Q: What does PET-OMAD-S (machine-learned potential) give for AgW<sub>2</sub>O<sub>6</sub> (#225)?
A: The longitudinal sound velocity v<sub>l</sub> (polycrystalline) is 6.710 km s⁻¹, the transverse elastic wave velocity in the polycrystal is 3.542 km s⁻¹ and the Θ<sub>D</sub> (elastic) is 505.5 K.